According to DFT-HSE06, the Cl_O–Hf_Zr complex in monoclinic zirconium dioxide (P2_1/c, monoclinic) (charge 0, spin 1/2, on the O site with 3 Zr at a mean 2.09 Å, about C1 symmetry) has a net spin magnetization summed over all Cl sites of 0.01 electrons, a net spin magnetization summed over all Hf sites of 0.00 electrons, a net spin magnetization summed over all O sites of 0.28 electrons and a net spin magnetization summed over all Zr sites of 0.71 electrons.